Q: What does RPBE//r²SCAN+rVV10 give for the etch step (*O)2SiF2 + HF(g) + H2O(g) → (*O)SiF3 + *OH + H2O(g) (HF breaking the Si-O back bond, with H2O as the proton's relay; once the site has reacted with 1 HF) on α-cristobalite SiO2(101) with 4.9 NH2 per nm² (simulation cell of 1.63 nm²) (remark: r2SCAN+rVV10 missed its lab check on barriers; the surface is metastable, as it has a lower form)?
A: The intrinsic activation barrier (referenced to the adsorbed reactants) is 1.70 eV, the relative TS energy (separated reactants = 0) is 0.98 eV and the Ea,rev (from adsorbed products) is 1.02 eV.